Simulation summary

bare Pt(111), C atom (in CH3; bonded to 3 H, and to Pt of the surface) of the adsorbed product of the step InMe3 → InMe2* + Me*, coverage 0.94 per nm²
functional: r2SCAN+rVV10
remark: the program warned about the relaxation's electronic state; the product may have lower forms
bond length C-H: 1.09 Å
bond length C-Pt (to the surface): 2.05 Å
height above the adsorbate-free surface's top heavy atom: 2.3 Å

bare Pd(111), C atom (bonded to H and 2 C, and to Pd of the surface; one of 3 alike) of intact adsorbed pyridine, coverage 0.95 per nm²
functional: r2SCAN+rVV10
bond length C-H: 1.09 Å
bond length C-C: 1.44 Å
bond length C-Pd (to the surface): 2.19 Å
height above the adsorbate-free surface's top heavy atom: 2.1 Å

bare Ti(0001), C atom (in C3H7O; bonded to 3 H and C; one of 2 alike) of reacted iPrOH (split into C3H7O (on Ti) and H (on Ti)), coverage 0.84 per nm²
functional: r2SCAN+rVV10
remark: other products may be lower
bond length C-H: 1.09 Å
bond length C-C: 1.51 Å
height above the adsorbate-free surface's top heavy atom: 3.4 Å

bare Ru(0001) surface, C atom (in C7H9; bonded to H and 2 C, and to Ru of the surface; one of 4 alike) of the adsorbed product of the step Ru(EtCp)2 → Ru(EtCp)* + EtCp*, θ = 0.99 nm⁻²
functional: r2SCAN+rVV10
remark: the product may have lower forms
bond length C-H: 1.08 Å
shortest bond length C-C: 1.43 Å
longest bond length C-C: 1.47 Å
bond length C-Ru (to the surface): 2.21 Å
height above the adsorbate-free surface's top heavy atom: 2.2 Å

clean monoclinic ZrO₂(1̄11) slab, C atom (bonded to 3 H and C; one of 2 alike) of intact adsorbed acetone, θ = 0.75 nm⁻²
functional: r2SCAN+rVV10
remark: a bond of the surface opens
bond length C-H: 1.09 Å
bond length C-C: 1.52 Å
height above the adsorbate-free surface's top heavy atom: 2.3 Å

clean (0001) surface of α-quartz SiO₂, reconstructed into siloxane bridges, C atom (bonded to H, O and 2 C) of intact adsorbed AlMe2(OiPr), θ = 0.70 nm⁻²
functional: r2SCAN+rVV10
bond length C-H: 1.09 Å
bond length C-O: 1.45 Å
shortest bond length C-C: 1.51 Å
longest bond length C-C: 1.52 Å
height above the adsorbate-free surface's top heavy atom: 2.3 Å

amorphous Si3N4 with 4.3 NH2 and 4.3 NH per nm², C atom (in a molecule with no bond to the surface; bonded to 2 H and 2 C; 1.5 Å above the adsorbate-free surface's top heavy atom) of intact adsorbed Ru(EtCp)2, coverage 0.86 per nm²
functional: r2SCAN+rVV10
remark: one small patch, and a learned potential made the glass; the surface is metastable, as it has a lower form
bond length C-H: 1.10 Å
shortest bond length C-C: 1.50 Å
longest bond length C-C: 1.52 Å

bare Mo(110), C atom (in C14H20HfO; bonded to H and 2 C, and to 2 Mo of the surface; one of 3 alike) of reacted Hf(MeCp)2Me(OMe) (rearranged), coverage 0.65 per nm²
functional: r2SCAN+rVV10
remark: other products may be lower
bond length C-H: 1.09 Å
shortest bond length C-C: 1.47 Å
longest bond length C-C: 1.49 Å
shortest bond length C-Mo (to the surface): 2.35 Å
longest bond length C-Mo (to the surface): 2.48 Å
height above the adsorbate-free surface's top heavy atom: 2.1 Å